Relaxed structures from a DFT study of an adlayer of N(CH3)3 on Al/Cu-terminated θ-CuAl2(101)

They can include metastable forms and reference structures, such as a clean host or a free molecule. Learned potentials proposed many of the starting structures, and made any amorphous part.

A slab (Al48C3Cu24H9N), relaxed in rev-vdW-DF2 with the first 30 atoms held:
85
Lattice="12.0884 0 0 -3.0221 11.6434 0 0 0 22.5" pbc="T T F"
Al 3.979 2.763 6
Al 10.023 2.763 6
Al 0.957 6.644 6
Al 7.001 6.644 6
Al -2.065 10.525 6
Al 3.979 10.525 6
Cu 0 1.254 6.348
Cu 6.044 1.254 6.348
Cu 3.022 5.135 6.348
Cu 9.066 5.135 6.348
Cu 0 9.016 6.348
Cu 6.044 9.016 6.348
Al 0.957 3.626 6.696
Al 7.001 3.626 6.696
Al 3.979 7.507 6.696
Al 10.023 7.507 6.696
Al 0.957 11.388 6.696
Al 7.001 11.388 6.696
Al 2.065 1.235 7.896
Al 8.11 1.235 7.896
Al -0.957 5.116 7.896
Al 5.088 5.116 7.896
Al 2.065 8.997 7.896
Al 8.11 8.997 7.896
Cu 3.022 3.607 8.244
Cu 9.066 3.607 8.244
Cu 0 7.488 8.244
Cu 6.044 7.488 8.244
Cu 3.022 11.369 8.244
Cu 9.066 11.369 8.244
Al 5.07 2.082 8.588
Al 11.123 2.092 8.589
Al 2.049 5.962 8.589
Al 8.083 5.955 8.578
Al -0.984 9.844 8.591
Al 5.073 9.836 8.603
Al 10.041 7.429 9.715
Al 6.999 11.356 9.722
Al 0.976 3.564 9.766
Al 7.011 3.566 9.755
Al 3.989 7.442 9.762
Al 0.966 11.328 9.755
Cu 3.011 2.04 10.146
Cu 9.049 2.051 10.128
Cu -0.008 5.912 10.147
Cu 6.026 5.92 10.148
Cu 3.009 9.805 10.149
Cu 9.029 9.828 10.188
Al 0.966 0.506 10.503
Al 6.996 0.51 10.488
Al 3.986 4.368 10.507
Al 10.04 4.359 10.504
Al 0.991 8.233 10.5
Al 6.994 8.254 10.518
Al 8.069 5.851 11.627
Al -0.966 9.75 11.571
Al 5.042 9.785 11.647
Al 5.037 1.995 11.656
Al 11.069 1.971 11.664
Al 2.019 5.869 11.656
Cu 9.11 8.147 11.941
Cu 3.044 0.419 12.036
Cu 9.065 0.438 11.985
Cu 0.02 4.288 12.038
Cu 6.065 4.3 12.037
Cu 3.055 8.189 12.042
Al 1.658 2.498 12.347
Al 7.711 2.515 12.338
Al -1.359 6.374 12.329
Al 4.671 6.378 12.341
Al 1.668 10.276 12.341
Al 7.686 10.32 12.372
H -2.22 9.355 14.44
H 7.813 8.094 14.483
N 7.931 10.21 14.508
H -2.25 11.144 14.491
H 6.246 8.934 14.691
H 10.736 0.651 14.828
C 9.367 10.229 14.88
H 6.191 11.372 14.861
C 7.31 8.943 14.969
C 7.249 11.356 15.156
H -2.616 10.199 15.978
H 7.405 8.853 16.065
H 7.332 11.263 16.253

A slab (Al48C3Cu24H9N), relaxed in rev-vdW-DF2 with the first 30 atoms held:
85
Lattice="12.0884 0 0 -3.0221 11.6434 0 0 0 22.5" pbc="T T F"
Al 3.979 2.763 6
Al 10.023 2.763 6
Al 0.957 6.644 6
Al 7.001 6.644 6
Al -2.065 10.525 6
Al 3.979 10.525 6
Cu 0 1.254 6.348
Cu 6.044 1.254 6.348
Cu 3.022 5.135 6.348
Cu 9.066 5.135 6.348
Cu 0 9.016 6.348
Cu 6.044 9.016 6.348
Al 0.957 3.626 6.696
Al 7.001 3.626 6.696
Al 3.979 7.507 6.696
Al 10.023 7.507 6.696
Al 0.957 11.388 6.696
Al 7.001 11.388 6.696
Al 2.065 1.235 7.896
Al 8.11 1.235 7.896
Al -0.957 5.116 7.896
Al 5.088 5.116 7.896
Al 2.065 8.997 7.896
Al 8.11 8.997 7.896
Cu 3.022 3.607 8.244
Cu 9.066 3.607 8.244
Cu 0 7.488 8.244
Cu 6.044 7.488 8.244
Cu 3.022 11.369 8.244
Cu 9.066 11.369 8.244
Al 5.058 2.081 8.594
Al 11.118 2.075 8.602
Al 2.056 5.972 8.589
Al 8.092 5.963 8.588
Al -0.983 9.835 8.577
Al 5.071 9.844 8.589
Al 0.958 3.592 9.728
Al 0.974 11.311 9.715
Al 7.009 3.564 9.755
Al 3.998 7.445 9.764
Al 10.034 7.446 9.756
Al 7.01 11.323 9.762
Cu 9.049 2.042 10.148
Cu -0.015 5.931 10.127
Cu 6.035 5.922 10.145
Cu 3.014 9.793 10.146
Cu 9.048 9.8 10.149
Cu 2.982 2.067 10.192
Al 0.953 0.483 10.513
Al 7.026 0.474 10.501
Al 3.989 4.388 10.502
Al 10.022 4.39 10.488
Al 0.978 8.236 10.502
Al 7.01 8.249 10.506
Al 5.069 1.989 11.589
Al 11.073 2.015 11.639
Al -0.992 9.73 11.62
Al 2.004 5.852 11.671
Al 8.063 5.876 11.654
Al 5.039 9.749 11.655
Cu 3.071 0.386 11.943
Cu 9.092 0.423 12.041
Cu 0.008 4.317 11.985
Cu 6.068 4.301 12.035
Cu 3.042 8.17 12.037
Cu 9.09 8.181 12.037
Al 7.709 2.511 12.342
Al -1.35 6.396 12.337
Al 4.683 6.383 12.343
Al 1.667 10.257 12.326
Al 7.69 10.257 12.341
Al 1.587 2.499 12.387
H 3.89 2.148 14.443
H 2.312 0.317 14.499
N 1.783 2.37 14.524
H 3.315 3.84 14.506
H 0.565 0.644 14.695
H 0.917 4.283 14.827
C 3.148 2.824 14.891
H -0.228 2.922 14.91
C 1.574 0.975 14.981
C 0.784 3.25 15.178
H 3.264 2.822 15.988
H 1.685 0.916 16.078
H 0.913 3.206 16.273

A slab (Al48C3Cu24H9N), relaxed in rev-vdW-DF2 with the first 30 atoms held:
85
Lattice="12.0884 0 0 -3.0221 11.6434 0 0 0 22.5" pbc="T T F"
Al 3.979 2.763 6
Al 10.023 2.763 6
Al 0.957 6.644 6
Al 7.001 6.644 6
Al -2.065 10.525 6
Al 3.979 10.525 6
Cu 0 1.254 6.348
Cu 6.044 1.254 6.348
Cu 3.022 5.135 6.348
Cu 9.066 5.135 6.348
Cu 0 9.016 6.348
Cu 6.044 9.016 6.348
Al 0.957 3.626 6.696
Al 7.001 3.626 6.696
Al 3.979 7.507 6.696
Al 10.023 7.507 6.696
Al 0.957 11.388 6.696
Al 7.001 11.388 6.696
Al 2.065 1.235 7.896
Al 8.11 1.235 7.896
Al -0.957 5.116 7.896
Al 5.088 5.116 7.896
Al 2.065 8.997 7.896
Al 8.11 8.997 7.896
Cu 3.022 3.607 8.244
Cu 9.066 3.607 8.244
Cu 0 7.488 8.244
Cu 6.044 7.488 8.244
Cu 3.022 11.369 8.244
Cu 9.066 11.369 8.244
Al 5.079 2.092 8.589
Al 11.114 2.082 8.588
Al 2.039 5.955 8.578
Al 8.093 5.962 8.59
Al -0.971 9.836 8.603
Al 5.06 9.844 8.591
Al 3.996 7.43 9.716
Al 0.954 11.356 9.722
Al 0.967 3.567 9.755
Al 7.02 3.564 9.766
Al 10.033 7.443 9.762
Al 7.011 11.328 9.755
Cu 9.056 2.041 10.146
Cu 3.005 2.052 10.128
Cu -0.018 5.921 10.148
Cu 6.036 5.912 10.147
Cu 9.053 9.805 10.149
Cu 2.984 9.829 10.189
Al 0.952 0.51 10.488
Al 7.011 0.507 10.502
Al 3.996 4.359 10.504
Al 10.03 4.369 10.507
Al 7.035 8.233 10.5
Al 0.95 8.254 10.518
Al 2.025 5.852 11.626
Al -1.003 9.784 11.648
Al 5.077 9.75 11.572
Al 5.024 1.971 11.664
Al 11.082 1.995 11.656
Al 8.063 5.869 11.657
Cu 3.066 8.149 11.942
Cu 3.02 0.439 11.983
Cu 9.088 0.419 12.035
Cu 0.021 4.301 12.037
Cu 6.064 4.289 12.038
Cu 9.099 8.189 12.043
Al 1.667 2.516 12.338
Al 7.702 2.5 12.346
Al -1.372 6.379 12.341
Al 4.685 6.376 12.329
Al 7.712 10.276 12.341
Al 1.637 10.319 12.373
H 3.855 9.446 14.434
H 1.855 8.099 14.49
N 1.883 10.218 14.509
H 3.75 11.231 14.478
H 0.255 8.873 14.701
H 4.6 0.649 14.822
C 3.319 10.299 14.873
H 0.097 11.305 14.868
C 1.318 8.928 14.976
C 1.156 11.336 15.157
H 3.431 10.279 15.971
H 1.42 8.846 16.072
H 1.25 11.252 16.253

A slab (Al48C3Cu24H9N), relaxed in rev-vdW-DF2 with the first 30 atoms held:
85
Lattice="12.0884 0 0 -3.0221 11.6434 0 0 0 22.5" pbc="T T F"
Al 3.979 2.763 6
Al 10.023 2.763 6
Al 0.957 6.644 6
Al 7.001 6.644 6
Al -2.065 10.525 6
Al 3.979 10.525 6
Cu 0 1.254 6.348
Cu 6.044 1.254 6.348
Cu 3.022 5.135 6.348
Cu 9.066 5.135 6.348
Cu 0 9.016 6.348
Cu 6.044 9.016 6.348
Al 0.957 3.626 6.696
Al 7.001 3.626 6.696
Al 3.979 7.507 6.696
Al 10.023 7.507 6.696
Al 0.957 11.388 6.696
Al 7.001 11.388 6.696
Al 2.065 1.235 7.896
Al 8.11 1.235 7.896
Al -0.957 5.116 7.896
Al 5.088 5.116 7.896
Al 2.065 8.997 7.896
Al 8.11 8.997 7.896
Cu 3.022 3.607 8.244
Cu 9.066 3.607 8.244
Cu 0 7.488 8.244
Cu 6.044 7.488 8.244
Cu 3.022 11.369 8.244
Cu 9.066 11.369 8.244
Al 5.059 2.081 8.593
Al 11.118 2.075 8.603
Al 2.057 5.973 8.588
Al 8.092 5.964 8.587
Al -0.983 9.835 8.577
Al 5.071 9.844 8.589
Al 0.957 3.594 9.725
Al 0.975 11.311 9.715
Al 7.01 3.564 9.755
Al 3.998 7.446 9.764
Al 10.034 7.447 9.756
Al 7.011 11.324 9.763
Cu 9.051 2.042 10.148
Cu -0.015 5.932 10.127
Cu 6.035 5.921 10.145
Cu 3.015 9.794 10.146
Cu 9.048 9.801 10.149
Cu 2.982 2.067 10.191
Al 0.953 0.485 10.515
Al 7.03 0.473 10.501
Al 3.989 4.388 10.503
Al 10.022 4.39 10.488
Al 0.978 8.237 10.503
Al 7.009 8.249 10.507
Al 5.072 1.989 11.581
Al 11.077 2.017 11.644
Al -0.993 9.73 11.621
Al 2.004 5.852 11.67
Al 8.062 5.876 11.654
Al 5.041 9.75 11.656
Cu 3.072 0.385 11.941
Cu 9.094 0.424 12.042
Cu 0.005 4.319 11.983
Cu 6.068 4.301 12.034
Cu 3.043 8.17 12.037
Cu 9.09 8.181 12.037
Al 7.709 2.511 12.341
Al -1.351 6.397 12.337
Al 4.685 6.385 12.342
Al 1.667 10.257 12.327
Al 7.692 10.258 12.342
Al 1.603 2.517 12.379
H 3.918 2.08 14.426
H 2.265 0.327 14.488
N 1.825 2.401 14.514
H 3.424 3.798 14.478
H 0.534 0.729 14.695
H 1.053 4.351 14.824
C 3.211 2.793 14.871
H -0.156 3.047 14.908
C 1.558 1.016 14.974
C 0.872 3.326 15.173
H 3.332 2.795 15.968
H 1.673 0.954 16.07
H 1.004 3.274 16.267

A slab (Al48C3Cu24H9N), relaxed in rev-vdW-DF2 with the first 30 atoms held:
85
Lattice="12.0884 0 0 -3.0221 11.6434 0 0 0 22.5" pbc="T T F"
Al 3.979 2.763 6
Al 10.023 2.763 6
Al 0.957 6.644 6
Al 7.001 6.644 6
Al -2.065 10.525 6
Al 3.979 10.525 6
Cu 0 1.254 6.348
Cu 6.044 1.254 6.348
Cu 3.022 5.135 6.348
Cu 9.066 5.135 6.348
Cu 0 9.016 6.348
Cu 6.044 9.016 6.348
Al 0.957 3.626 6.696
Al 7.001 3.626 6.696
Al 3.979 7.507 6.696
Al 10.023 7.507 6.696
Al 0.957 11.388 6.696
Al 7.001 11.388 6.696
Al 2.065 1.235 7.896
Al 8.11 1.235 7.896
Al -0.957 5.116 7.896
Al 5.088 5.116 7.896
Al 2.065 8.997 7.896
Al 8.11 8.997 7.896
Cu 3.022 3.607 8.244
Cu 9.066 3.607 8.244
Cu 0 7.488 8.244
Cu 6.044 7.488 8.244
Cu 3.022 11.369 8.244
Cu 9.066 11.369 8.244
Al 5.07 2.082 8.588
Al 11.123 2.092 8.589
Al 2.049 5.962 8.589
Al 8.083 5.954 8.577
Al -0.985 9.843 8.592
Al 5.073 9.837 8.602
Al 10.04 7.43 9.716
Al 7 11.356 9.724
Al 0.976 3.564 9.765
Al 7.012 3.566 9.755
Al 3.988 7.443 9.763
Al 0.965 11.327 9.755
Cu 3.012 2.04 10.145
Cu 9.05 2.051 10.127
Cu -0.009 5.912 10.147
Cu 6.026 5.92 10.149
Cu 3.006 9.804 10.148
Cu 9.026 9.829 10.191
Al 0.966 0.507 10.503
Al 6.998 0.51 10.488
Al 3.986 4.368 10.506
Al 10.043 4.356 10.503
Al 0.986 8.235 10.501
Al 6.995 8.249 10.515
Al 8.071 5.849 11.622
Al -0.972 9.751 11.58
Al 5.032 9.78 11.643
Al 5.038 1.995 11.655
Al 11.069 1.97 11.67
Al 2.017 5.868 11.656
Cu 9.113 8.148 11.942
Cu 3.044 0.419 12.035
Cu 9.068 0.438 11.983
Cu 0.019 4.288 12.038
Cu 6.066 4.3 12.037
Cu 3.05 8.187 12.042
Al 1.659 2.5 12.345
Al 7.713 2.516 12.337
Al -1.358 6.375 12.329
Al 4.667 6.376 12.341
Al 1.665 10.274 12.341
Al 7.65 10.286 12.379
H -2.177 9.647 14.442
H 8.105 8.052 14.48
N 7.856 10.157 14.515
H -2.513 11.404 14.506
H 6.415 8.609 14.672
H 10.284 0.525 14.831
C 9.268 10.419 14.888
H 5.938 10.979 14.894
C 7.458 8.799 14.964
C 6.985 11.161 15.171
H 9.378 10.4 15.986
H 7.555 8.721 16.06
H 7.1 11.091 16.266

A slab (Al48C6Cu24H18N2), relaxed in rev-vdW-DF2 with the first 30 atoms held:
98
Lattice="12.0884 0 0 -3.0221 11.6434 0 0 0 22.5" pbc="T T F"
Al 3.979 2.763 6
Al 10.023 2.763 6
Al 0.957 6.644 6
Al 7.001 6.644 6
Al -2.065 10.525 6
Al 3.979 10.525 6
Cu 0 1.254 6.348
Cu 6.044 1.254 6.348
Cu 3.022 5.135 6.348
Cu 9.066 5.135 6.348
Cu 0 9.016 6.348
Cu 6.044 9.016 6.348
Al 0.957 3.626 6.696
Al 7.001 3.626 6.696
Al 3.979 7.507 6.696
Al 10.023 7.507 6.696
Al 0.957 11.388 6.696
Al 7.001 11.388 6.696
Al 2.065 1.235 7.896
Al 8.11 1.235 7.896
Al -0.957 5.116 7.896
Al 5.088 5.116 7.896
Al 2.065 8.997 7.896
Al 8.11 8.997 7.896
Cu 3.022 3.607 8.244
Cu 9.066 3.607 8.244
Cu 0 7.488 8.244
Cu 6.044 7.488 8.244
Cu 3.022 11.369 8.244
Cu 9.066 11.369 8.244
Al 5.061 2.073 8.577
Al 11.106 2.073 8.577
Al 2.04 5.953 8.599
Al 8.084 5.953 8.599
Al -0.967 9.855 8.587
Al 5.077 9.855 8.587
Al 0.974 3.545 9.725
Al 7.018 3.545 9.725
Al 3.974 7.474 9.718
Al 10.018 7.474 9.718
Al 0.977 11.328 9.767
Al 7.021 11.328 9.767
Cu 3.008 2.029 10.15
Cu 9.053 2.029 10.15
Cu 3.008 9.812 10.129
Cu 9.052 9.812 10.129
Cu -0.034 5.946 10.184
Cu 6.01 5.946 10.184
Al 0.971 0.474 10.508
Al 7.016 0.474 10.508
Al 3.995 4.353 10.51
Al 10.04 4.353 10.51
Al 0.955 8.285 10.486
Al 6.998 8.285 10.486
Al 5.042 1.968 11.638
Al 11.086 1.968 11.638
Al 2.053 5.894 11.577
Al 8.097 5.894 11.577
Al -1.028 9.733 11.675
Al 5.016 9.733 11.675
Cu 3.039 0.403 12.045
Cu 9.084 0.404 12.045
Cu 0.051 4.275 11.955
Cu 6.095 4.275 11.954
Cu 3.021 8.194 11.991
Cu 9.065 8.194 11.991
Al 1.647 2.48 12.333
Al 7.691 2.48 12.333
Al 1.658 10.257 12.348
Al 7.702 10.258 12.348
Al -1.377 6.434 12.362
Al 4.667 6.433 12.362
H 0.816 5.546 14.446
H 6.859 5.539 14.445
H 4.858 4.221 14.517
H 10.907 4.221 14.517
N -1.139 6.338 14.54
N 4.907 6.337 14.539
H 0.727 7.333 14.503
H 6.775 7.326 14.499
H 3.266 5.007 14.701
H 9.313 5.003 14.699
H -1.409 8.415 14.846
H 4.643 8.415 14.845
C 0.294 6.402 14.9
C 6.34 6.397 14.898
H 3.145 7.462 14.868
H 9.184 7.457 14.867
C 4.324 5.054 14.997
C 10.37 5.053 14.997
C -1.851 7.465 15.178
C 4.199 7.467 15.177
H 0.415 6.373 15.999
H 6.462 6.37 15.997
H 4.406 4.968 16.096
H 10.451 4.967 16.095
H -1.778 7.382 16.277
H 4.273 7.384 16.277

A slab (Al48C6Cu24H18N2), relaxed in rev-vdW-DF2 with the first 30 atoms held:
98
Lattice="12.0884 0 0 -3.0221 11.6434 0 0 0 22.5" pbc="T T F"
Al 3.979 2.763 6
Al 10.023 2.763 6
Al 0.957 6.644 6
Al 7.001 6.644 6
Al -2.065 10.525 6
Al 3.979 10.525 6
Cu 0 1.254 6.348
Cu 6.044 1.254 6.348
Cu 3.022 5.135 6.348
Cu 9.066 5.135 6.348
Cu 0 9.016 6.348
Cu 6.044 9.016 6.348
Al 0.957 3.626 6.696
Al 7.001 3.626 6.696
Al 3.979 7.507 6.696
Al 10.023 7.507 6.696
Al 0.957 11.388 6.696
Al 7.001 11.388 6.696
Al 2.065 1.235 7.896
Al 8.11 1.235 7.896
Al -0.957 5.116 7.896
Al 5.088 5.116 7.896
Al 2.065 8.997 7.896
Al 8.11 8.997 7.896
Cu 3.022 3.607 8.244
Cu 9.066 3.607 8.244
Cu 0 7.488 8.244
Cu 6.044 7.488 8.244
Cu 3.022 11.369 8.244
Cu 9.066 11.369 8.244
Al 5.061 2.073 8.577
Al 11.105 2.073 8.577
Al 2.039 5.953 8.6
Al 8.084 5.953 8.6
Al -0.967 9.854 8.587
Al 5.077 9.854 8.587
Al 0.972 3.546 9.726
Al 7.017 3.546 9.726
Al 3.974 7.474 9.718
Al 10.018 7.474 9.718
Al 0.976 11.328 9.767
Al 7.02 11.328 9.767
Cu 3.008 9.812 10.13
Cu 9.052 9.812 10.13
Cu 3.008 2.03 10.15
Cu 9.052 2.03 10.15
Cu -0.035 5.947 10.183
Cu 6.009 5.947 10.184
Al 0.97 0.475 10.508
Al 7.014 0.475 10.508
Al 3.993 4.355 10.511
Al 10.037 4.355 10.511
Al 0.954 8.286 10.486
Al 6.998 8.286 10.486
Al 5.041 1.97 11.638
Al 11.085 1.97 11.638
Al 2.05 5.895 11.581
Al 8.094 5.896 11.581
Al -1.028 9.733 11.674
Al 5.016 9.733 11.674
Cu 3.038 0.404 12.044
Cu 9.083 0.404 12.044
Cu 0.049 4.278 11.956
Cu 6.093 4.278 11.956
Cu 3.02 8.194 11.991
Cu 9.064 8.194 11.991
Al 1.646 2.482 12.332
Al 7.691 2.482 12.332
Al 1.656 10.257 12.348
Al 7.7 10.257 12.348
Al -1.376 6.436 12.365
Al 4.668 6.436 12.365
H 4.812 4.218 14.514
H 10.852 4.219 14.514
H 0.784 5.512 14.471
H 6.83 5.515 14.472
N -1.159 6.334 14.548
N 4.885 6.333 14.548
H 0.722 7.3 14.538
H 6.764 7.303 14.54
H 3.228 5.021 14.684
H 9.27 5.026 14.685
C 0.271 6.374 14.924
C 6.315 6.375 14.925
H 3.134 7.48 14.855
H 9.181 7.484 14.854
H -1.395 8.414 14.862
H 4.645 8.412 14.863
C 4.283 5.055 14.992
C 10.325 5.057 14.993
C -1.859 7.471 15.181
C 4.182 7.468 15.182
H 0.378 6.337 16.024
H 6.421 6.338 16.025
H 4.351 4.962 16.091
H 10.394 4.965 16.092
H -1.805 7.381 16.281
H 4.237 7.378 16.282

A slab (Al48C6Cu24H18N2), relaxed in rev-vdW-DF2 with the first 30 atoms held:
98
Lattice="12.0884 0 0 -3.0221 11.6434 0 0 0 22.5" pbc="T T F"
Al 3.979 2.763 6
Al 10.023 2.763 6
Al 0.957 6.644 6
Al 7.001 6.644 6
Al -2.065 10.525 6
Al 3.979 10.525 6
Cu 0 1.254 6.348
Cu 6.044 1.254 6.348
Cu 3.022 5.135 6.348
Cu 9.066 5.135 6.348
Cu 0 9.016 6.348
Cu 6.044 9.016 6.348
Al 0.957 3.626 6.696
Al 7.001 3.626 6.696
Al 3.979 7.507 6.696
Al 10.023 7.507 6.696
Al 0.957 11.388 6.696
Al 7.001 11.388 6.696
Al 2.065 1.235 7.896
Al 8.11 1.235 7.896
Al -0.957 5.116 7.896
Al 5.088 5.116 7.896
Al 2.065 8.997 7.896
Al 8.11 8.997 7.896
Cu 3.022 3.607 8.244
Cu 9.066 3.607 8.244
Cu 0 7.488 8.244
Cu 6.044 7.488 8.244
Cu 3.022 11.369 8.244
Cu 9.066 11.369 8.244
Al 5.077 2.092 8.587
Al 11.121 2.092 8.587
Al 2.038 5.954 8.577
Al 8.082 5.954 8.576
Al -0.983 9.834 8.6
Al 5.061 9.834 8.6
Al 3.995 7.426 9.724
Al 10.039 7.426 9.723
Al 0.952 11.355 9.718
Al 6.996 11.355 9.719
Al 0.976 3.565 9.767
Al 7.02 3.565 9.767
Cu 3.008 2.049 10.13
Cu 9.052 2.049 10.13
Cu 6.029 5.91 10.15
Cu -0.015 5.91 10.15
Cu 2.985 9.828 10.184
Cu 9.029 9.828 10.184
Al 0.954 0.523 10.485
Al 6.998 0.523 10.486
Al 3.993 4.353 10.508
Al 10.038 4.353 10.508
Al 0.97 8.234 10.51
Al 7.014 8.234 10.509
Al 2.02 5.849 11.635
Al 8.064 5.849 11.634
Al -0.976 9.775 11.58
Al 5.068 9.775 11.581
Al 5.015 1.969 11.677
Al 11.06 1.969 11.678
Cu 3.02 0.43 11.991
Cu 9.064 0.431 11.992
Cu 0.017 4.284 12.044
Cu 6.061 4.284 12.044
Cu 3.072 8.156 11.952
Cu 9.117 8.156 11.952
Al 1.656 2.493 12.348
Al 7.7 2.493 12.348
Al -1.377 6.36 12.33
Al 4.667 6.361 12.33
Al 1.632 10.304 12.364
Al 7.677 10.305 12.364
H 1.848 8.053 14.489
H 7.948 8.058 14.489
H 3.809 9.428 14.464
H -2.213 9.479 14.457
N 1.834 10.17 14.542
N 7.884 10.173 14.542
H 3.675 11.211 14.548
H -2.389 11.259 14.54
H 0.23 8.79 14.65
H 6.315 8.755 14.656
H 4.532 0.591 14.877
H 10.528 0.586 14.875
C 3.259 10.263 14.924
C 9.308 10.302 14.918
H 0.039 11.242 14.857
H 6.063 11.197 14.867
C 1.28 8.864 14.97
C 7.363 8.855 14.972
C 1.086 11.27 15.186
C 7.111 11.254 15.188
H 3.365 10.22 16.024
H 9.419 10.263 16.017
H 1.34 8.764 16.069
H 7.432 8.757 16.071
H 1.143 11.17 16.285
H 7.178 11.158 16.287

A slab (Al48C6Cu24H18N2), relaxed in rev-vdW-DF2 with the first 30 atoms held:
98
Lattice="12.0884 0 0 -3.0221 11.6434 0 0 0 22.5" pbc="T T F"
Al 3.979 2.763 6
Al 10.023 2.763 6
Al 0.957 6.644 6
Al 7.001 6.644 6
Al -2.065 10.525 6
Al 3.979 10.525 6
Cu 0 1.254 6.348
Cu 6.044 1.254 6.348
Cu 3.022 5.135 6.348
Cu 9.066 5.135 6.348
Cu 0 9.016 6.348
Cu 6.044 9.016 6.348
Al 0.957 3.626 6.696
Al 7.001 3.626 6.696
Al 3.979 7.507 6.696
Al 10.023 7.507 6.696
Al 0.957 11.388 6.696
Al 7.001 11.388 6.696
Al 2.065 1.235 7.896
Al 8.11 1.235 7.896
Al -0.957 5.116 7.896
Al 5.088 5.116 7.896
Al 2.065 8.997 7.896
Al 8.11 8.997 7.896
Cu 3.022 3.607 8.244
Cu 9.066 3.607 8.244
Cu 0 7.488 8.244
Cu 6.044 7.488 8.244
Cu 3.022 11.369 8.244
Cu 9.066 11.369 8.244
Al 5.061 2.073 8.577
Al 11.105 2.073 8.577
Al 2.04 5.953 8.6
Al 8.084 5.953 8.6
Al -0.967 9.854 8.587
Al 5.077 9.854 8.587
Al 0.973 3.545 9.725
Al 7.017 3.545 9.725
Al 3.974 7.474 9.718
Al 10.018 7.474 9.719
Al 0.976 11.328 9.767
Al 7.02 11.328 9.767
Cu 3.008 2.029 10.15
Cu 9.052 2.029 10.15
Cu 3.009 9.812 10.129
Cu 9.053 9.812 10.129
Cu -0.036 5.947 10.184
Cu 6.009 5.947 10.184
Al 0.972 0.473 10.508
Al 7.016 0.473 10.508
Al 3.994 4.353 10.51
Al 10.038 4.353 10.51
Al 0.955 8.286 10.486
Al 6.999 8.286 10.486
Al 5.043 1.969 11.637
Al 11.087 1.969 11.637
Al 2.05 5.895 11.58
Al 8.094 5.894 11.581
Al -1.027 9.733 11.676
Al 5.017 9.733 11.676
Cu 3.04 0.404 12.045
Cu 9.084 0.404 12.044
Cu 0.051 4.276 11.955
Cu 6.095 4.276 11.955
Cu 3.022 8.194 11.99
Cu 9.066 8.194 11.991
Al 1.647 2.481 12.332
Al 7.691 2.481 12.332
Al 1.659 10.258 12.347
Al 7.703 10.258 12.347
Al -1.383 6.429 12.365
Al 4.661 6.429 12.364
H 4.92 4.207 14.513
H 10.981 4.209 14.514
H 0.83 5.62 14.451
H 6.868 5.604 14.453
N -1.157 6.325 14.544
N 4.886 6.323 14.544
H 0.663 7.401 14.517
H 6.714 7.386 14.519
H 3.297 4.928 14.688
H 9.353 4.919 14.691
C 6.314 6.438 14.909
C 0.271 6.45 14.908
H 3.082 7.38 14.869
H 9.12 7.367 14.871
H -1.516 8.387 14.86
H 4.542 8.388 14.861
C 4.351 5.017 14.993
C 10.406 5.015 14.994
C -1.918 7.418 15.186
C 4.132 7.422 15.185
H 0.39 6.422 16.006
H 6.432 6.409 16.008
H 4.428 4.93 16.092
H 10.486 4.928 16.093
H -1.845 7.332 16.285
H 4.202 7.335 16.284

A slab (Al48C9Cu24H27N3), relaxed in rev-vdW-DF2 with the first 30 atoms held:
111
Lattice="12.0884 0 0 -3.0221 11.6434 0 0 0 22.5" pbc="T T F"
Al 3.979 2.763 6
Al 10.023 2.763 6
Al 0.957 6.644 6
Al 7.001 6.644 6
Al -2.065 10.525 6
Al 3.979 10.525 6
Cu 0 1.254 6.348
Cu 6.044 1.254 6.348
Cu 3.022 5.135 6.348
Cu 9.066 5.135 6.348
Cu 0 9.016 6.348
Cu 6.044 9.016 6.348
Al 0.957 3.626 6.696
Al 7.001 3.626 6.696
Al 3.979 7.507 6.696
Al 10.023 7.507 6.696
Al 0.957 11.388 6.696
Al 7.001 11.388 6.696
Al 2.065 1.235 7.896
Al 8.11 1.235 7.896
Al -0.957 5.116 7.896
Al 5.088 5.116 7.896
Al 2.065 8.997 7.896
Al 8.11 8.997 7.896
Cu 3.022 3.607 8.244
Cu 9.066 3.607 8.244
Cu 0 7.488 8.244
Cu 6.044 7.488 8.244
Cu 3.022 11.369 8.244
Cu 9.066 11.369 8.244
Al 5.063 2.077 8.598
Al 11.104 2.08 8.594
Al 2.057 5.975 8.586
Al 8.094 5.962 8.591
Al -0.982 9.835 8.571
Al 5.065 9.836 8.577
Al 0.948 3.592 9.733
Al 7.001 3.591 9.728
Al 10.03 7.443 9.743
Al 0.977 11.306 9.713
Al 7.016 11.32 9.728
Al 4.005 7.444 9.767
Cu -0.013 5.937 10.149
Cu 6.042 5.931 10.14
Cu 3.016 9.788 10.142
Cu 9.043 9.796 10.133
Cu 2.974 2.064 10.182
Cu 9.026 2.068 10.18
Al 0.946 0.476 10.507
Al 7.003 0.472 10.509
Al 4.005 4.393 10.482
Al 10.026 4.43 10.518
Al 1.003 8.225 10.495
Al 7.012 8.238 10.502
Al 5.047 2.016 11.585
Al 11.075 2.031 11.6
Al 2.031 5.837 11.641
Al -0.997 9.718 11.572
Al 5.039 9.731 11.643
Al 8.088 5.878 11.703
Cu 3.073 0.379 11.931
Cu 9.105 0.394 11.959
Cu 0.013 4.335 12.015
Cu 6.077 4.318 12.006
Cu 3.051 8.162 12.049
Cu 9.081 8.174 12.005
Al 4.704 6.384 12.348
Al 1.659 10.234 12.308
Al 7.69 10.24 12.33
Al 1.555 2.453 12.371
Al 7.634 2.48 12.382
Al -1.204 6.567 12.426
H 7.41 0.129 14.429
H 3.811 2.651 14.447
H 2.907 0.404 14.499
H 1.285 7.486 14.506
H -0.442 9.098 14.519
H 5.893 1.058 14.551
H 9.522 1.233 14.6
N 1.76 2.18 14.594
N 7.659 2.222 14.598
H 2.738 4.059 14.638
H 0.916 5.752 14.643
H 1.15 0.158 14.677
H 9.609 3.011 14.738
N -0.77 7.018 14.654
H -2.151 8.616 14.701
H 5.994 3.501 14.843
C 6.924 0.982 14.926
H 0.294 3.667 14.855
C 2 0.78 14.996
H -0.29 1.993 15.012
C 2.914 3.023 14.965
H 7.569 4.297 14.991
H 10.656 5.052 15.03
C 0.636 6.751 15.005
C -1.123 8.399 15.027
C 9.055 2.117 15.061
H 9.382 6.303 15.084
C 7.012 3.382 15.238
C 0.539 2.672 15.251
C 10.425 6.078 15.353
H 6.911 0.82 16.02
H 2.119 0.714 16.095
H 3.077 2.999 16.059
H 0.784 6.81 16.101
H -1.037 8.533 16.123
H 9.093 2.032 16.164
H 0.679 2.717 16.348
H 6.982 3.245 16.336
H -1.537 6.16 16.449
